Calculated properties

Compound, Space group, Case, Method, "avg. 1NN radial relaxation around the defect (+ outward, − inward) [Å]", Largest displacement of a host atom [Å]
VLi₃O₄, Pmn2₁, "neutral vanadium-site vacancy (v(V)), 32-atom simulation cell", DFT (PBEsol), -0.431, 1.598